Simulation summary

Crystal & Symmetry & Theory & Effective mass of electrons [m₀] \\
\hline
orthorhombic Fr$_2$Cu$_2$TiTe$_4$ & C222 & r2SCAN+rVV10 & 0.84 \\
orthorhombic Ag$_8$TiSe$_6$ & Pmn2$_1$ & r2SCAN & 0.28 \\
cubic Na$_3$Ga$_3$Te$_2$O$_{12}$ & Ia-3d & r2SCAN & 0.38 \\
monoclinic Cs$_3$InO$_3$ & C2/m & r2SCAN+rVV10 & 0.44 \\